| Formula | Symmetry | Functional | E$_{coh}$ (DMC) [eV/atom] | experimental value |
|---|---|---|---|---|
| seifertite (SiO$_2$) | Pbcn | diffusion Monte Carlo on cohesion (with LDA's fixed nodes) | 6.30 | SiO2 (phase not stated): cohesive energy 433 kcal/mol |